| compound | case | theory | remark | reaction energy per additional molecule as coverage goes from 3.11 to 4.66 nm⁻² (negative if favourable) [eV] |
|---|---|---|---|---|
| bare rutile SnO2(110) | ordered monolayer of the amine C4H11N (R-NH2 → RNH2*, R = butyl) | rev-vdW-DF2 | not checked against measurements; sensitive to the slab's thickness; a small difference, which magnifies errors; at one density or more, not every molecule is bonded to the surface | -0.6 |